First-principles data

We ran DFT (r2SCAN) on Sb<sub>6</sub>MoO<sub>12</sub> (R-3) and found that its C<sub>33</sub> is 94.17 GPa, its C<sub>44</sub> is 14.26 GPa, its ν (Hill average) is 0.257, its v<sub>L</sub> (polycrystal) is 2.739 km s⁻¹, its polycrystalline shear wave velocity is 1.567 km s⁻¹ and its Debye temperature from elastic constants is 204.4 K.
We ran rVV10 on Sb<sub>2</sub>Se<sub>2</sub>Te (R3m) and found that its C<sub>33</sub> is 45.39 GPa, its C<sub>44</sub> is 23.99 GPa and its ν (Hill average) is 0.257.
We ran DFT (r2SCAN) on BaCa2Zn2CdIn (R3m) and found that its C<sub>33</sub> is 32.74 GPa, its C<sub>44</sub> is 15.92 GPa, its ν (Hill average) is 0.274, its v<sub>L</sub> (polycrystal) is 3.354 km s⁻¹, its polycrystalline shear wave velocity is 1.870 km s⁻¹ and its Debye temperature from elastic constants is 199.6 K.
We ran DFT (r2SCAN) on RuAgCo<sub>2</sub>Al<sub>4</sub> (I4/mmm) and found that its C<sub>33</sub> is 238.4 GPa, its C<sub>44</sub> is 117.6 GPa, its ν (Hill average) is 0.263, its v<sub>L</sub> (polycrystal) is 6.704 km s⁻¹, its polycrystalline shear wave velocity is 3.804 km s⁻¹ and its Debye temperature from elastic constants is 537.8 K.
We ran AM05 on MgCdTe<sub>2</sub> (P-4m2) and found that its C<sub>33</sub> is 46.91 GPa, its C<sub>44</sub> is 18.06 GPa, its ν (Hill average) is 0.338, its v<sub>L</sub> (polycrystal) is 3.389 km s⁻¹, its polycrystalline shear wave velocity is 1.675 km s⁻¹ and its Debye temperature from elastic constants is 172.3 K.
We ran DFT (r2SCAN) on Ti<sub>2</sub>Ir<sub>4</sub>Ni<sub>2</sub>B (I4/mmm) and found that its C<sub>33</sub> is 384.2 GPa, its C<sub>44</sub> is 84.36 GPa, its ν (Hill average) is 0.330, its v<sub>L</sub> (polycrystal) is 5.372 km s⁻¹, its polycrystalline shear wave velocity is 2.704 km s⁻¹ and its Debye temperature from elastic constants is 385.1 K.
When Rh<sub>2</sub>CoAl<sub>4</sub> (P4/mmm) is calculated with DFT (r2SCAN), the C<sub>33</sub> is 276.0 GPa, the C<sub>44</sub> is 82.97 GPa, the ν (Hill average) is 0.304, the v<sub>L</sub> (polycrystal) is 6.574 km s⁻¹, the polycrystalline shear wave velocity is 3.486 km s⁻¹ and the Debye temperature from elastic constants is 480.5 K.
We ran DFT (r2SCAN) on CaIn<sub>2</sub>GeO<sub>6</sub> (R-3) and found that its C<sub>33</sub> is 119.9 GPa, its C<sub>44</sub> is 44.14 GPa, its ν (Hill average) is 0.252, its v<sub>L</sub> (polycrystal) is 5.917 km s⁻¹, its polycrystalline shear wave velocity is 3.406 km s⁻¹ and its Debye temperature from elastic constants is 475.2 K.
We ran DFT (r2SCAN) on Zr<sub>6</sub>C (P-31m) and found that its C<sub>33</sub> is 183.8 GPa, its C<sub>44</sub> is 49.84 GPa, its ν (Hill average) is 0.274, its v<sub>L</sub> (polycrystal) is 5.345 km s⁻¹, its polycrystalline shear wave velocity is 2.983 km s⁻¹ and its Debye temperature from elastic constants is 356.9 K.
When Lu<sub>4</sub>SbSe<sub>3</sub> (I4/mmm) is calculated with hybrid DFT (HSE06), the C<sub>33</sub> is 209.3 GPa, the C<sub>44</sub> is 23.16 GPa, the ν (Hill average) is 0.285, the v<sub>L</sub> (polycrystal) is 3.860 km s⁻¹, the polycrystalline shear wave velocity is 2.115 km s⁻¹ and the Debye temperature from elastic constants is 244.1 K.
We ran hybrid DFT (HSE06) on Rb<sub>2</sub>MgH<sub>4</sub> (I4/mmm) and found that its C<sub>33</sub> is 31.82 GPa, its C<sub>44</sub> is 11.20 GPa, its ν (Hill average) is 0.198, its v<sub>L</sub> (polycrystal) is 3.833 km s⁻¹, its polycrystalline shear wave velocity is 2.352 km s⁻¹ and its Debye temperature from elastic constants is 297.7 K.
When Ru2RhAl4 (R-3m) is calculated with hybrid DFT (HSE06), the C<sub>33</sub> is 306.1 GPa, the C<sub>44</sub> is 58.14 GPa, the ν (Hill average) is 0.314, the v<sub>L</sub> (polycrystal) is 6.412 km s⁻¹, the polycrystalline shear wave velocity is 3.340 km s⁻¹ and the Debye temperature from elastic constants is 456.3 K.
We ran DFT-PBEsol on PbHgS<sub>2</sub> (P3m1) and found that its C<sub>33</sub> is 83.34 GPa, its C<sub>44</sub> is 11.29 GPa, its ν (Hill average) is 0.365, its v<sub>L</sub> (polycrystal) is 3.110 km s⁻¹, its polycrystalline shear wave velocity is 1.434 km s⁻¹ and its Debye temperature from elastic constants is 162.3 K.
We ran DFT (r2SCAN) on Ni<sub>12</sub>AlP<sub>3</sub> (P4/mmm) and found that its C<sub>33</sub> is 315.1 GPa, its C<sub>44</sub> is 102.8 GPa, its ν (Hill average) is 0.321, its v<sub>L</sub> (polycrystal) is 6.449 km s⁻¹, its polycrystalline shear wave velocity is 3.311 km s⁻¹ and its Debye temperature from elastic constants is 504.6 K.
When LaYSbP (R3m) is calculated with DFT (r2SCAN), the C<sub>33</sub> is 114.5 GPa, the C<sub>44</sub> is 56.45 GPa, the ν (Hill average) is 0.247, the v<sub>L</sub> (polycrystal) is 4.776 km s⁻¹, the polycrystalline shear wave velocity is 2.769 km s⁻¹ and the Debye temperature from elastic constants is 298.7 K.
We ran DFT-PBEsol on Nb3Ru4Pt (I4/mmm) and found that its C<sub>33</sub> is 321.4 GPa, its C<sub>44</sub> is 122.8 GPa, its ν (Hill average) is 0.347, its v<sub>L</sub> (polycrystal) is 5.630 km s⁻¹, its polycrystalline shear wave velocity is 2.723 km s⁻¹ and its Debye temperature from elastic constants is 367.5 K.